DFT results

DFT-HSE06 gives the Si vacancy near the interface of an Al2O3 layer on 4H-SiC(0001) (in 4H-SiC at 0.8 Å from interface 1, the Si-face (0001) side contacting Al2O3, (3C, 1O)-coordinated site) (remark: one site in one model; a metastable level; the defect moves or rebonds away from this site; includes a wider rearrangement of the stack; not converged with the cell's size; this method missed its lab check; includes rebonding) a vertical (-2 → -3) level relative to the valence band maximum of 4H-SiC of 3.07 eV, an E_relax after vertical transition (-2 → -3) of 2.32 eV and a configuration-coordinate difference ΔQ between the -2 and -3 charge states of 15.5 amu^½ Å. DFT-HSE06 predicts that Si on C's site near the interface of SiO2 on the polar faces of 4H-SiC (model 3) (3.0 Å into the 4H-SiC from interface 2, the C face, (000-1), of 4H-SiC against SiO2, at a site bonded to 4 Si) (remark: one site in one model; this method missed its lab check) has a vertical (+1 → 0) level relative to the valence band maximum of 4H-SiC of 0.81 eV, an E_relax after vertical transition (+1 → 0) of 0.42 eV, a vertical (0 → +1) level relative to the valence band maximum of 4H-SiC of 0.05 eV, an E_relax after vertical transition (0 → +1) of 0.35 eV and a configuration-coordinate difference ΔQ between the +1 and 0 charge states of 1.1 amu^½ Å.